Simulation summary

[DFT (r2SCAN)] low-density amorphous InGaZnO4 (4.75 g/cm³), 13 non-hydroxyl O atoms (those within 4 Å of the defect) at interstitial H (charge +1; as a hydroxyl; nearest metals Ga at 2.4 Å, Zn at 2.6 Å, In at 2.7 Å, Ga at 3.2 Å and Zn at 3.3 Å) (remark: not checked against measurements; a learned potential made the glass; includes a lasting rearrangement of the glass; without the cell's charged background, about 0.2 eV higher per unit of positive charge): average initial-state O 1s core-level binding energy shift relative to the same atoms in the defect-free structure = -0.05 eV